rev-vdW-DF2 run on the reaction SiH2Cl2* → SiHCl2* + H* on Si-terminated Mo3Si(110) precovered with 3.7 N(CH3)2 per nm², 1.35 nm² cell (remark: the layer rearranges into a higher form than its reference, and a lower one may exist; the search may have missed a lower arrangement of the layer) finished: Si–H distance in the transition state, breaking bond = 2.21 Å, magnitude of the imaginary vibrational wavenumber at the saddle point, slab kept rigid = 374 cm-1, net Bader charge on the adsorbate in the activated complex = -0.73 e, zero-point energy correction to the forward activation energy = -0.05 eV
DD-RSH-CAM run on rhombohedral BaTiO3 (R3m), gadolinium at the titanium position (remark: this method missed its lab check; 4f levels left out) finished: (+1/-1) transition level above the valence band = 1.38 eV, (+1/-1) transition level below the conduction band = 3.81 eV
optB88-vdW//rev-vdW-DF2 run on reaction Ru(acac)3(g) + 4 Al(CH3CH(CH2)CH3)3(g) → RuAl(s) + 3 Al(CH3CH(CH2)CH3)2(acac)(g) + 6 CH3C(CH2)CH3(g) + 3 H2(g), acac: acetylacetonate (remark: this method missed its lab check, putting depositions too far uphill) finished: ΔE_elec of reaction = -4.02 eV, Gibbs reaction energy at 200 °C, all gases at 1 bar each = -9.60 eV, Gibbs reaction energy at 300 °C, all gases at 1 bar each = -10.59 eV, Gibbs reaction energy at 400 °C, all gases at 1 bar each = -11.58 eV
DFT-HSE06 run on β-Ga2O3 (C2/m), Li on Ga's site, charge 0, spin 1, on the Ga site with 4 O at a mean 1.84 Å, about C1 symmetry, nucleus: O with 3 Ga at 1.85 to 1.93 Å, 2.72 Å from the atom with the most spin finished: local p-channel spin population (PAW-sphere projection) = 0.037 electrons
harmonic transition-state theory on optB88-vdW//rev-vdW-DF2 run on reaction MoCp(CO)2(NO)* + O* → Mo(CO)2(NO)* + cyclo[CH(O)CHCHCHCH]* on Mo(111) (remark: the same calculation in rev-vdW-DF2 missed its lab check on barriers; the path's real top is probably higher; only an estimate, as no saddle converged) finished: log10 of the reverse reaction rate per site in s⁻¹ at unit coverages and 300 °C = 3.0
DFT-r2SCAN run on amorphous In-Ga-Zn oxide (In:Ga:Zn = 3:1:2), In atom (bonded to 5 O; to 6 O without the defect; 2.35 Å from the defect) at an O vacancy (charge +2; the missing O was bonded to 4 In; nearest metals In at 2.3 Å, In at 2.4 Å, In at 2.5 Å, In at 2.6 Å and Ga at 3.5 Å) (remark: such values missed their lab check, which had only other elements; a learned potential made the glass) finished: quadrupole coupling constant C_Q of ¹¹⁵In = -135 MHz, quadrupolar asymmetry = 0.76
B3LYP-D4/C-PCM with no outer waters run on [Y(C2H4NO2)(OH)(H2O)5]⁺ cation in water, dodecahedral, singlet, ligand bound by 1 amine N and 1 carboxyl O; ligand, in any protonation state: glycinate finished: harmonic frequency of the highest-energy normal mode = 3847 cm-1
DFT-PBEsol run on rutile-structured TiO2 with Ti-site co-substitution of 1 Zn and 2 Sb per 16-f.u. supercell, lowest-energy configuration found, relaxed to zero stress, space group P1, parent rutile axes with a ≤ b (remark: not checked against measurements; the rutile cell can't hold a distortion that may lower it; functionals disagree on whether it's polar; the cell is polar, so this may be a frozen ferroelectric's response; undoped rutile TiO2 comes out much too soft; includes local shifts around the defects) finished: P_ion (formal charges) = 9.4 μC cm⁻²
r²SCAN+rVV10 run on bare, unpassivated (001) surface of the C54 polymorph of TiSi2, surface Si atom (bonded to 2 Si and 4 Ti, and to Si of the adsorbate; 0.1 Å above the adsorbate-free surface's top heavy atom; one of 2 alike) beside intact adsorbed SiF2, θ = 0.64 nm⁻² (remark: the thin slab distorts; the surface is metastable, as it has a lower form; a bond of the surface opens) finished: d_Si-Si = 2.59 Å, shortest Si–Ti bond length = 2.64 Å, largest bonded Si–Ti distance = 3.01 Å, distance from Si to the bonded Si atom of the adsorbate = 2.29 Å
r²SCAN+rVV10 run on a-As2Se3, reaction As-As + HF → As-F + H-As of one molecule with one As-As bond, one selected 2.55 Å bond with a low TS, the attacked As bonded to 2 Se and 1 As, the leaving As bonded to 2 Se and 1 As at 101° and 103° to the bond (remark: this method missed its lab check on reaction energies; a learned potential made the glass) finished: reaction energy relative to the gas-phase molecule and the pristine glass (negative = exothermic) = 0.06 eV
CCSD(T)//ωB97X-D3(BJ) run on gas-phase reaction Ti(CH3)Cl3 + HCOOH → Ti(HCOO)Cl3 + CH4 (remark: the same calculation in ωB97M-V missed its lab check on activation energies; its basis overbinds saddles with such heavy atoms, so the barrier is probably too low) finished: activation enthalpy at 298 K relative to the separated reactants on the singlet surface = 25.2 kJ mol⁻¹
TASK on r²SCAN geometries run on Mg-doped GaAlAs2 (P-4m2, 6.25% of Al sites substituted, 6.8×10²⁰ cm⁻³), chemically ordered alloy, periodic neutral impurities, r2SCAN lattice of the undoped host, spin-orbit coupling neglected (remark: the same calculation in HSE06 missed its lab check) finished: plasma effective mass of holes (undoped host, rigid bands, same carrier density) = 0.479 m_0, unscreened plasmon energy of the undoped host at matched hole density in the rigid-band approximation (RBA) = 1.40 eV